r2SCAN+D3(BJ) run on Ba3Rh4Sn4 intermetallic [#121], Ga-on-Sn substitution (GaSn), 1 in every 12 substituted finished: density of states within about 0.4 eV of the Fermi level = 0.543 states/eV per atom
LDA run on Ti3Zn2Ga intermetallic [#12], Cd-on-Ga substitution (CdGa), 1 in every 6 substituted finished: density of states within about 0.4 eV of the Fermi level = 0.939 states/eV per atom